Calculated properties

Task: estimate the HSE06 on r²SCAN geometries result for a metal with a share of the trapped electrons at an O vacancy (charge 0) in underdense amorphous InGaZnO4 of density 5.53 g/cm³ (remark: such values missed their lab check; a learned potential made the glass; some sites may ionize in a larger cell; some sites include a lasting rearrangement of the glass).
Answer: size of the quadrupole coupling C_Q of ⁷¹Ga (mean over 23 sites where that is Ga) 17.4 MHz, size of the quadrupole coupling C_Q of ⁷¹Ga (lowest of 23 sites where that is Ga) 3.8 MHz, size of the quadrupole coupling C_Q of ⁷¹Ga (highest of 23 sites where that is Ga) 28.5 MHz and scatter (1σ) of the size of the quadrupole coupling C_Q of ⁷¹Ga (over 23 sites where that is Ga) 6.1 MHz